Computed values

Calculations on a Ta atom (bonded to 5 O at 1.88 to 2.19 Å; 3.4 Å into the amorphous Ta2O5 from the electrode's outer plane) in a stack of amorphous Ta₂O₅ sandwiched between TiN(001) electrodes with LAK ΔSCF on r2SCAN geometries (remark: atoms' shifts narrowly missed their lab check; one small model of the interface; a final state screened by an electron from the metal, up to 1 eV under the poorly screened one; the oxide's binding energies are probably too high) yield a Fermi-referenced Ta 4f binding energy of the solid minus the vacuum-referenced value for TaF₅ gas of -9.95 eV.